Q: What does r2SCAN meta-GGA give for Fe5IrPt4 (Pmmm)?
A: The formation energy per atom is -0.30 eV/atom.

Q: What does r2SCAN meta-GGA give for Sr3Mg2 (P4/mbm)?
A: The formation energy per atom is -0.01 eV/atom.

Q: What does r²SCAN+rVV10 give for Cs3PCl6 (P21/c, no. 14)?
A: The formation energy per atom is -1.68 eV/atom.

Task: estimate the r²SCAN+U result for Ca2MnPtO6 (C2/m, no. 12).
Answer: formation energy per atom -2.15 eV/atom

Q: What does r²SCAN+rVV10 give for Sc2AsBrCl (P3m1, no. 156)?
A: The formation energy per atom is -1.93 eV/atom.

Q: What does r2SCAN meta-GGA give for Ce4N2Te2S (C2/m, no. 12)?
A: The formation energy per atom is -1.97 eV/atom.

Task: estimate the r2SCAN meta-GGA result for Ba8IrAgAu2 (P2/m, no. 10).
Answer: formation energy per atom -0.40 eV/atom

Task: estimate the r2SCAN meta-GGA result for YMg2PaS6 (R3, no. 146).
Answer: formation energy per atom -1.85 eV/atom

Task: estimate the r2SCAN meta-GGA result for Mg2Pt3Ga (R-3m, no. 166).
Answer: formation energy per atom -0.81 eV/atom

Q: What does r2SCAN meta-GGA give for Fr2LiScF6 (Fm-3m, no. 225)?
A: The formation energy per atom is -3.50 eV/atom.

Q: What does r²SCAN+rVV10 give for K2SeCl4 (I4/mmm, no. 139)?
A: The formation energy per atom is -1.50 eV/atom.

Q: What does r2SCAN meta-GGA give for Mn3V3Se8 (R-3m)?
A: The formation energy per atom is -0.91 eV/atom.

Q: What does r²SCAN+rVV10 give for CaCl2·4H2O (P-1)?
A: The formation energy per atom is -1.45 eV/atom.
As measured, it has a formation enthalpy of -480.2 kcal/mol for CaCl2(H2O)4 (single crystal, 298 K).

Task: estimate the r²SCAN+rVV10 result for Rb5SbO4Br2 (Amm2, no. 38).
Answer: formation energy per atom -1.76 eV/atom

Task: estimate the r²SCAN+U result for ZnMn3O(PO4)3 (P21/m, no. 11).
Answer: formation energy per atom -2.23 eV/atom

Task: estimate the r2SCAN meta-GGA result for KH2PO2 (potassium hypophosphite) (C2/c, no. 15).
Answer: formation energy per atom -1.45 eV/atom